Computed values

Within OFR2, a neutral Y vacancy defect (VY) (next to 1 Ga and 7 Zn) in intermetallic Y4Zn3Ga [R-3m] (supercell size: 32 atoms) is found to have a D(E) averaged from about 0.4 eV below to about 0.4 eV above EF of 0.790 states/eV per atom.